DFT results

r²SCAN+U predicts that vanadium pentoxide (Pnnm, #58) has a net moment of 0.00 μB/atom.

r²SCANh predicts that K12PdTi11S30 (P1, #1) has a net moment of 0.00 μB/atom.

r²SCAN predicts that Pa2CuAu3 (Fmmm, #69) (remark: the magnetic order is undecided) has a net moment of 0.00 μB/atom.

r²SCAN predicts that NaCu5S3 (C2/c, #15) has a net moment of 0.00 μB/atom.

r²SCAN predicts that Nb4Mo10P7S14 (P321) has a net moment of 0.00 μB/atom.

GGA-PBEsol gives Er15Lu48Si (P-6m2) (remark: 4f moments left out) a net moment of 0.00 μB/atom.

r²SCAN+rVV10 gives Ag2TeCl6 (R-3, #148) a net moment of 0.00 μB/atom.

r²SCAN predicts that BaZr4N6 (C2/c, #15) has a net moment of 0.00 μB/atom.

r²SCAN gives CsBeSiH5 (Pnnm, #58) a net moment of 0.00 μB/atom.

r²SCAN gives CaPbGe (Cmcm, #63) a net moment of 0.00 μB/atom.

r²SCAN predicts that Ga2Ti2Sn2O9 (Pbam, #55) has a net moment of 0.00 μB/atom.

HSE gives YAl(BO3)2 (R-3, #148) a net moment of 0.00 μB/atom.

r²SCAN gives VCo2Ru (Cmcm) a net moment of 0.00 μB/atom.

r²SCAN+D4 predicts that NbS2Cl2 (C2/m, #12) has a net moment of 0.00 μB/atom.

r²SCAN gives Ba9V4Sb2O24 (P-3m1, #164) a net moment of 0.00 μB/atom.

r²SCAN+U predicts that HgAl7Cr7TaSb8O48 (C2, #5) (remark: the magnetic order is undecided) has a net moment of 0.19 μB/atom.

r²SCAN gives SrLa7Zr6N14 (R-3, #148) a net moment of 0.00 μB/atom.

r²SCAN predicts that LiThNH2 (P4/mmm, #123) has a net moment of 0.00 μB/atom.

r²SCAN predicts that La2CuSiI (P6_3/mmc, #194) (remark: the magnetic order is undecided) has a net moment of 0.00 μB/atom.

r²SCAN predicts that CsCa3BiTi3Ta2O16 (P-1, #2) has a net moment of 0.00 μB/atom.

r²SCAN+rVV10 predicts that KSc3In2Se6 (Cmcm, #63) has a net moment of 0.00 μB/atom.

r²SCAN predicts that Ba2CeYTi2N6 (Cc, #9) (remark: the magnetic order is undecided) has a net moment of 0.08 μB/atom.

r²SCAN0 gives Ba3Si6O12N2 (P-3, #147) a net moment of 0.00 μB/atom.

r²SCAN predicts that Ca2ScAlO5 (Ima2) has a net moment of 0.00 μB/atom.

r²SCAN gives Mn2Co5Ir13 (Cm, #8) (remark: the magnetic order is undecided) a net moment of 0.33 μB/atom.

HSE predicts that Cu2RhGeSe4 (I-42m, #121) has a net moment of 0.00 μB/atom.

r²SCAN predicts that NaTi2TaC2O2 (R-3m, #166) has a net moment of 0.00 μB/atom.

r²SCAN gives Ba2GaTaO6 (Fm-3m) a net moment of 0.00 μB/atom.

HSE gives Mg2SnGeP4 (I-4, #82) a net moment of 0.00 μB/atom.

r²SCAN gives Li2MgTi3O8 (P6_3mc, #186) a net moment of 0.00 μB/atom.

r²SCAN+rVV10 gives KIn3As2Se2 (I-4m2, #119) a net moment of 0.00 μB/atom.

r²SCAN+rVV10 gives LiTiIrSn (F-43m) a net moment of 0.00 μB/atom.